An O atom (of a hydroxyl; neighbours Ga at 1.86 Å (which has 4 O), Ga at 1.93 Å (4 O); H at 0.997 Å; 1.0 Å from the defect) at interstitial H (charge +1; as a hydroxyl; nearest metals Ga at 2.4 Å, Ga at 2.5 Å, Zn at 2.9 Å, Zn at 3.1 Å and Ga at 3.2 Å) in low-density non-crystalline InGaZnO4 (mass density 5.24 g/cm³) (broadening width 1 eV, energies corrected to reproduce the experimental peak in ZnO) was studied in r2SCAN with a full core hole (remark: such values missed their lab check; a learned potential made the glass), where its E_onset (O K-edge, σ = 0.25 Mb) equals 534.30 eV, its E_centroid (O K-edge XAS, 528–548 eV) equals 539.78 eV, its oxygen K-edge absorption peak energy (1st of 2 peaks) equals 538.7 eV and its position of the 2nd of 2 oxygen K-edge absorption peaks equals 544.7 eV.